Simulation summary

Q: What does DFT-r2SCAN give for an O atom (bonded to 1 In and 2 Ga; 2.58 Å from the defect) at interstitial H (charge -1; as a hydroxyl; nearest metals In at 2.5 Å, In at 2.5 Å, Ga at 2.5 Å, Ga at 2.6 Å and In at 2.6 Å) in a-InGaO (In:Ga = 1:2) (remark: not checked against measurements; a learned potential made the glass; metals trap two of the electrons, and in HSE06 such forms are almost never as stable as charge +1; without the cell's charged background, about 0.2 eV higher per unit of positive charge; with the core hole its sign may differ)?
A: The initial-state ΔBE(O 1s) vs. the O mean in the defect-free film is -0.36 eV and the defect-induced initial-state shift in the O 1s binding energy of the same atom is -0.38 eV.

Q: What does DFT-r2SCAN give for an O atom (bonded to 2 In and 1 Ga; 3.78 Å from the defect) at an O vacancy holding two H (charge +2; as one H on metal and a hydroxyl; the missing O was bonded to 4 In; nearest metals In at 2.2 Å, In at 2.2 Å, In at 2.2 Å, In at 2.7 Å and In at 3.8 Å) in a-InGaO (In:Ga = 3:1) (remark: not checked against measurements; a learned potential made the glass; without the cell's charged background, about 0.2 eV higher per unit of positive charge; with the core hole its sign may differ)?
A: The initial-state ΔBE(O 1s) vs. the O mean in the defect-free film is 0.24 eV and the defect-induced initial-state shift in the O 1s binding energy of the same atom is 0.24 eV.

Task: estimate the DFT-r2SCAN result for an O atom (bonded to 4 Zn; 3.28 Å from the defect) at an O vacancy holding one H (charge -1; as H on metal; the missing O was bonded to 2 In and 2 Zn; nearest metals In at 2.2 Å, In at 2.3 Å, Zn at 2.4 Å, Ga at 2.9 Å and Zn at 3.0 Å) in amorphous indium gallium zinc oxide with an atomic ratio of In:Ga:Zn = 2:1:3 (remark: not checked against measurements; a learned potential made the glass; it may ionize in a larger cell; metals trap two of the electrons, and in HSE06 such forms are almost never as stable as charge +1; without the cell's charged background, about 0.2 eV higher per unit of positive charge; with the core hole its sign may differ).
Answer: initial-state ΔBE(O 1s) vs. the O mean in the defect-free film 0.52 eV and defect-induced initial-state shift in the O 1s binding energy of the same atom 0.18 eV

Task: estimate the DFT-r2SCAN result for an O atom (bonded to 3 In and 1 Zn; 3.02 Å from the defect) at an O vacancy holding one H (charge +1; as H on metal; the missing O was bonded to 2 In and 1 Ga; nearest metals Ga at 1.8 Å, In at 2.1 Å, In at 2.6 Å, In at 3.2 Å and In at 3.7 Å) in amorphous indium gallium zinc oxide with an atomic ratio of In:Ga:Zn = 3:1:1 (remark: not checked against measurements; a learned potential made the glass; without the cell's charged background, about 0.2 eV higher per unit of positive charge; with the core hole its sign may differ).
Answer: initial-state ΔBE(O 1s) vs. the O mean in the defect-free film 0.04 eV and defect-induced initial-state shift in the O 1s binding energy of the same atom 0.09 eV

Q: What does DFT-r2SCAN give for an O atom (neighbours Zn at 1.90 Å (which has 4 O), Zn at 2.02 Å (3 O), In at 2.10 Å (6 O), In at 2.37 Å (4 O); 3.08 Å from the defect) at an O vacancy holding one H (charge -1; as H on metal; the missing O was bonded to 4 Zn; nearest metals Zn at 1.9 Å, Zn at 1.9 Å, Zn at 2.0 Å, Zn at 2.5 Å and In at 3.0 Å) in amorphous In-Zn oxide (In:Zn = 1:5) (remark: not checked against measurements; a learned potential made the glass; it may ionize in a larger cell; metals trap two of the electrons, and in HSE06 such forms are almost never as stable as charge +1; without the cell's charged background, about 0.2 eV higher per unit of positive charge; with the core hole its sign may differ)?
A: The initial-state ΔBE(O 1s) vs. the O mean in the defect-free film is -0.54 eV and the defect-induced initial-state shift in the O 1s binding energy of the same atom is -0.50 eV.

Task: estimate the DFT-r2SCAN result for an O atom (neighbours Ga at 1.84 Å (which has 4 O), Ga at 1.86 Å (4 O), Zn at 1.96 Å (4 O)) in a-GaZnO (Ga:Zn = 2:1) (melt-quench model no. 5, without defects) (remark: not checked against measurements; a learned potential made the glass).
Answer: initial-state ΔBE(O 1s) vs. the O mean in the defect-free film 0.11 eV

Task: estimate the DFT-r2SCAN result for an O atom (bonded to 1 In, 1 Ga and 2 Zn; to 1 In, 1 Ga and 1 Zn without the defect; 2.16 Å from the defect) at an O vacancy (charge +2; the missing O was bonded to 4 Zn; nearest metals Zn at 2.0 Å, Zn at 2.1 Å, Zn at 2.1 Å, Zn at 2.3 Å and Ga at 3.3 Å) in amorphous In-Ga-Zn oxide (In:Ga:Zn = 5:1:6) (remark: not checked against measurements; a learned potential made the glass; without the cell's charged background, about 0.2 eV higher per unit of positive charge; with the core hole its sign may differ).
Answer: initial-state ΔBE(O 1s) vs. the O mean in the defect-free film 0.10 eV and defect-induced initial-state shift in the O 1s binding energy of the same atom 0.23 eV

Task: estimate the DFT-r2SCAN result for an O atom (bonded to 1 In, 1 Ga and 1 Zn; 3.31 Å from the defect) at an O vacancy holding two H (charge +2; as one H on metal and a hydroxyl; the missing O was bonded to 2 In and 2 Zn; nearest metals In at 1.9 Å, Zn at 2.1 Å, Zn at 2.2 Å, Ga at 3.1 Å and In at 3.2 Å) in amorphous In-Ga-Zn oxide (In:Ga:Zn = 1:1:4) (remark: not checked against measurements; a learned potential made the glass; without the cell's charged background, about 0.2 eV higher per unit of positive charge; with the core hole its sign may differ).
Answer: initial-state ΔBE(O 1s) vs. the O mean in the defect-free film -0.08 eV and defect-induced initial-state shift in the O 1s binding energy of the same atom 0.28 eV

Q: What does DFT-r2SCAN give for an O atom (bonded to 2 Ga and 1 Zn; 3.50 Å from the defect) at an O vacancy holding two H (charge +2; as one H on metal and a hydroxyl; the missing O was bonded to 1 Ga and 3 Zn; nearest metals Zn at 1.8 Å, Zn at 1.9 Å, Ga at 2.2 Å, Zn at 2.9 Å and Ga at 3.3 Å) in amorphous indium gallium zinc oxide with an atomic ratio of In:Ga:Zn = 1:3:2 (remark: not checked against measurements; a learned potential made the glass; without the cell's charged background, about 0.2 eV higher per unit of positive charge; with the core hole its sign may differ)?
A: The initial-state ΔBE(O 1s) vs. the O mean in the defect-free film is 0.29 eV and the defect-induced initial-state shift in the O 1s binding energy of the same atom is 0.08 eV.

Q: What does DFT-r2SCAN give for an O atom (bonded to 1 In, 1 Ga and 1 Zn; 2.67 Å from the defect) at an O vacancy holding one H (charge +1; as H on metal; the missing O was bonded to 1 In, 2 Ga and 1 Zn; nearest metals Ga at 1.8 Å, Zn at 2.2 Å, In at 2.4 Å, Ga at 3.1 Å and Zn at 3.5 Å) in amorphous indium gallium zinc oxide with an atomic ratio of In:Ga:Zn = 2:3:1 (remark: not checked against measurements; a learned potential made the glass; includes a lasting rearrangement of the glass; without the cell's charged background, about 0.2 eV higher per unit of positive charge; with the core hole its sign may differ)?
A: The initial-state ΔBE(O 1s) vs. the O mean in the defect-free film is 0.01 eV and the defect-induced initial-state shift in the O 1s binding energy of the same atom is 0.06 eV.

Q: What does DFT-r2SCAN give for an O atom (bonded to 3 Ga; 3.69 Å from the defect) at an O vacancy holding one H (charge +1; as H on metal; the missing O was bonded to 2 Ga and 1 Zn; nearest metals Ga at 1.7 Å, Ga at 2.2 Å, Zn at 2.7 Å, Ga at 2.9 Å and Ga at 3.5 Å) in amorphous indium gallium zinc oxide with an atomic ratio of In:Ga:Zn = 1:4:1 (remark: not checked against measurements; a learned potential made the glass; without the cell's charged background, about 0.2 eV higher per unit of positive charge; with the core hole its sign may differ)?
A: The initial-state ΔBE(O 1s) vs. the O mean in the defect-free film is 0.67 eV and the defect-induced initial-state shift in the O 1s binding energy of the same atom is -0.04 eV.

Task: estimate the DFT-r2SCAN result for an O atom (bonded to 3 Ga; 3.68 Å from the defect) at an O vacancy with two H 2.7 and 4.2 Å away (charge +2; as one H on metal and a hydroxyl; the missing O was bonded to 3 Ga; the metals nearest to the vacant site are Ga at 2.0 Å, Ga at 2.1 Å, Ga at 2.4 Å, Ga at 2.8 Å and Ga at 3.4 Å) in amorphous Ga-Zn oxide (Ga:Zn = 5:1) (remark: not checked against measurements; a learned potential made the glass; without the cell's charged background, about 0.2 eV higher per unit of positive charge; with the core hole its sign may differ).
Answer: initial-state ΔBE(O 1s) vs. the O mean in the defect-free film 0.29 eV and defect-induced initial-state shift in the O 1s binding energy of the same atom -0.07 eV

Task: estimate the DFT-r2SCAN result for an O atom (bonded to 1 Ga and 3 Zn; 3.17 Å from the defect) at an O vacancy holding two H (charge 0; as two H on metals; the missing O was bonded to 1 Ga and 2 Zn; nearest metals Ga at 1.8 Å, Zn at 2.0 Å, Zn at 2.1 Å, Zn at 2.8 Å and Zn at 3.7 Å) in a-GaZnO (Ga:Zn = 1:1) (remark: not checked against measurements; a learned potential made the glass; with the core hole its sign may differ).
Answer: initial-state ΔBE(O 1s) vs. the O mean in the defect-free film -0.25 eV and defect-induced initial-state shift in the O 1s binding energy of the same atom 0.08 eV

Q: What does DFT-r2SCAN give for an O atom (bonded to 4 In; 3.79 Å from the defect) at interstitial H (charge -1; as a hydroxyl; nearest metals Ga at 2.4 Å, In at 2.6 Å, In at 2.7 Å, In at 2.7 Å and In at 3.2 Å) in amorphous In-Ga-Zn oxide (In:Ga:Zn = 10:1:1) (remark: not checked against measurements; a learned potential made the glass; metals trap two of the electrons, and in HSE06 such forms are almost never as stable as charge +1; includes a lasting rearrangement of the glass; without the cell's charged background, about 0.2 eV higher per unit of positive charge; with the core hole its sign may differ)?
A: The initial-state ΔBE(O 1s) vs. the O mean in the defect-free film is 0.16 eV and the defect-induced initial-state shift in the O 1s binding energy of the same atom is 0.17 eV.

Task: estimate the DFT-r2SCAN result for an O atom (bonded to 3 In; 3.11 Å from the defect) at an O vacancy (charge +2; the missing O was bonded to 1 In and 2 Zn; nearest metals Zn at 2.1 Å, Zn at 2.1 Å, In at 2.5 Å, In at 3.4 Å and Zn at 3.5 Å) in a-InZnO (In:Zn = 1:1) (remark: not checked against measurements; a learned potential made the glass; without the cell's charged background, about 0.2 eV higher per unit of positive charge; with the core hole its sign may differ).
Answer: initial-state ΔBE(O 1s) vs. the O mean in the defect-free film -0.17 eV and defect-induced initial-state shift in the O 1s binding energy of the same atom 0.06 eV

Q: What does DFT-r2SCAN give for an O atom (bonded to 1 In and 2 Ga; 3.30 Å from the defect) at an O vacancy (charge 0; the missing O was bonded to 2 In and 1 Ga; nearest metals Ga at 1.6 Å, In at 1.9 Å, In at 2.6 Å, Ga at 3.1 Å and In at 3.6 Å) in amorphous In-Ga oxide (In:Ga = 2:1) (remark: not checked against measurements; a learned potential made the glass; with the core hole its sign may differ)?
A: The initial-state ΔBE(O 1s) vs. the O mean in the defect-free film is -0.41 eV and the defect-induced initial-state shift in the O 1s binding energy of the same atom is -0.05 eV.

Q: What does DFT-r2SCAN give for an O atom (bonded to 2 In and 2 Zn; 2.70 Å from the defect) at interstitial H (charge -1; as H on metal; nearest metals In at 1.8 Å, In at 1.9 Å, Zn at 2.7 Å, Zn at 3.4 Å and In at 3.4 Å) in amorphous indium gallium zinc oxide with an atomic ratio of In:Ga:Zn = 5:1:3 (remark: not checked against measurements; a learned potential made the glass; usually not the lowest form at this charge; includes a lasting rearrangement of the glass; without the cell's charged background, about 0.2 eV higher per unit of positive charge; with the core hole its sign may differ)?
A: The initial-state ΔBE(O 1s) vs. the O mean in the defect-free film is 0.20 eV and the defect-induced initial-state shift in the O 1s binding energy of the same atom is -0.09 eV.

Task: estimate the DFT-r2SCAN result for an O atom (bonded to 1 In and 2 Ga; 3.97 Å from the defect) at an O vacancy holding one H (charge -1; as H on metal; the missing O was bonded to 3 Ga; nearest metals Ga at 1.6 Å, Ga at 1.8 Å, Ga at 2.5 Å, Ga at 3.4 Å and Ga at 3.6 Å) in a-InGaO (In:Ga = 1:5) (remark: not checked against measurements; a learned potential made the glass; metals trap two of the electrons, and in HSE06 such forms are almost never as stable as charge +1; without the cell's charged background, about 0.2 eV higher per unit of positive charge; with the core hole its sign may differ).
Answer: initial-state ΔBE(O 1s) vs. the O mean in the defect-free film 0.16 eV and defect-induced initial-state shift in the O 1s binding energy of the same atom -0.05 eV

Q: What does DFT-r2SCAN give for an O atom (bonded to 2 In and 1 Ga; to 2 In, 1 Ga and 1 Zn without the defect; 2.75 Å from the defect) at interstitial H (charge +1; as a hydroxyl; nearest metals Zn at 2.6 Å, In at 2.6 Å, In at 2.7 Å, Zn at 2.9 Å and Ga at 3.2 Å) in melt-quenched amorphous InGaZnO4 (quench rate 270 K/ps) (remark: not checked against measurements; a learned potential made the glass; includes a lasting rearrangement of the glass; without the cell's charged background, about 0.2 eV higher per unit of positive charge; with the core hole its sign may differ)?
A: The initial-state ΔBE(O 1s) vs. the O mean in the defect-free film is -0.15 eV and the defect-induced initial-state shift in the O 1s binding energy of the same atom is -0.59 eV.

Q: What does DFT-r2SCAN give for an O atom (bonded to 4 Zn; 3.25 Å from the defect) at an O vacancy (charge 0; the missing O was bonded to 1 In and 3 Zn; nearest metals Zn at 1.8 Å, Zn at 1.9 Å, In at 2.2 Å, Zn at 2.8 Å and Zn at 3.4 Å) in amorphous In-Zn oxide (In:Zn = 1:3) (remark: not checked against measurements; a learned potential made the glass; with the core hole its sign may differ)?
A: The initial-state ΔBE(O 1s) vs. the O mean in the defect-free film is 0.13 eV and the defect-induced initial-state shift in the O 1s binding energy of the same atom is 0.01 eV.

Task: estimate the DFT-r2SCAN result for an O atom (bonded to 1 Ga and 2 Zn; 3.04 Å from the defect) at interstitial H (charge -1; as H on metal; nearest metals Zn at 1.6 Å, Zn at 1.7 Å, Zn at 2.5 Å, Zn at 3.0 Å and Ga at 3.0 Å) in a-GaZnO (Ga:Zn = 1:5) (remark: not checked against measurements; a learned potential made the glass; usually not the lowest form at this charge; includes a lasting rearrangement of the glass; without the cell's charged background, about 0.2 eV higher per unit of positive charge; with the core hole its sign may differ).
Answer: initial-state ΔBE(O 1s) vs. the O mean in the defect-free film -0.41 eV and defect-induced initial-state shift in the O 1s binding energy of the same atom 0.13 eV

Q: What does DFT-r2SCAN give for an O atom (neighbours Ga at 1.84 Å (which has 4 O), Ga at 1.89 Å (4 O), Zn at 2.01 Å (4 O); H at 2.19 Å; 2.19 Å from the defect) at interstitial H (charge -1; as H on metal; nearest metals In at 1.7 Å, Ga at 1.8 Å, Ga at 2.5 Å, Zn at 3.1 Å and Ga at 3.4 Å) in amorphous indium gallium zinc oxide with an atomic ratio of In:Ga:Zn = 1:2:1 (remark: not checked against measurements; a learned potential made the glass; usually not the lowest form at this charge; includes a lasting rearrangement of the glass; without the cell's charged background, about 0.2 eV higher per unit of positive charge; with the core hole its sign may differ)?
A: The initial-state ΔBE(O 1s) vs. the O mean in the defect-free film is -0.39 eV and the defect-induced initial-state shift in the O 1s binding energy of the same atom is -0.80 eV.

Q: What does DFT-r2SCAN give for an O atom (bonded to 2 In and 2 Zn; 3.37 Å from the defect) at interstitial H (charge +1; as a hydroxyl; nearest metals Zn at 2.4 Å, Zn at 2.5 Å, Zn at 2.6 Å, Zn at 2.7 Å and In at 2.7 Å) in a-InZnO (In:Zn = 1:2) (remark: not checked against measurements; a learned potential made the glass; without the cell's charged background, about 0.2 eV higher per unit of positive charge; with the core hole its sign may differ)?
A: The initial-state ΔBE(O 1s) vs. the O mean in the defect-free film is -0.54 eV and the defect-induced initial-state shift in the O 1s binding energy of the same atom is 0.09 eV.

Q: What does DFT-r2SCAN give for an O atom (bonded to 3 In and 1 Zn; 3.07 Å from the defect) at interstitial H (charge -1; as a hydroxyl; nearest metals In at 2.6 Å, Zn at 2.6 Å, Zn at 2.6 Å, In at 2.7 Å and In at 2.8 Å) in amorphous In-Ga-Zn oxide (In:Ga:Zn = 2:1:2) (remark: not checked against measurements; a learned potential made the glass; it may ionize in a larger cell; metals trap two of the electrons, and in HSE06 such forms are almost never as stable as charge +1; without the cell's charged background, about 0.2 eV higher per unit of positive charge; with the core hole its sign may differ)?
A: The initial-state ΔBE(O 1s) vs. the O mean in the defect-free film is 0.23 eV and the defect-induced initial-state shift in the O 1s binding energy of the same atom is -0.19 eV.